Simulation summary

Formula, Symmetry, System, Functional, Remark, Result
YGe₃, Cmcm, "crystal structure from r2SCAN, cell edges c, a, b in order of increasing length", r2SCAN + Boltzmann transport with a constant mean free path, "this method missed its lab check; the bands' parts of the mean Hall coefficient nearly cancel, so unequal scattering could change even its sign; so anisotropic that a polycrystal's value can lie far from the mean", Hall carrier density at 295 K from the absolute value of the average Hall coefficient 16.8 ×10²² cm⁻³; Hall mobility per nm of mean free path at 295 K 0.229 cm²/(V s)
"polar orthorhombic (Pca2_1) HfO₂, La on 12.5% of cation sites, Ti on 6.25% of cation sites, compensating O vacancies on 3.12% of O sites", -, "0 GPa, one Hf₂₆La₄Ti₂O₆₂ quasirandom supercell, lowest of the unconstrained ferroelectric switching paths found, 32 formula units", r2SCAN+rVV10, the polar phase is strongly distorted, cell volume per cation at the saddle point 34.24 Å3; computed bandgap energy (at the transition state) 3.35 eV
gas-phase dissociative electron attachment e⁻ + Ru(dmbd) → Ru⁻ + dmbd, -, "dmbd: 2,3-dimethylbutadiene", PBE0-D3(BJ)//ωB97X-D3(BJ), not checked against measurements; an atom's spin-orbit lowering may be too small, 0 K thermochemical threshold energy 1.57 eV
OH occupying one Se site in an unsupported 1T-phase PtSe₂ monolayer, -, -, rev-vdW-DF2, "its spin or shape changed in this method; a lower bound, as the guest's own compounds aren't counted; not checked against measurements", "E_f (q = 0), Pt-rich, μ_O from O₂ gas and μ_H from H₂ gas -0.96 eV; E_f (q = 0), Se-rich, μ_O from O₂ gas and μ_H from H₂ gas -0.52 eV"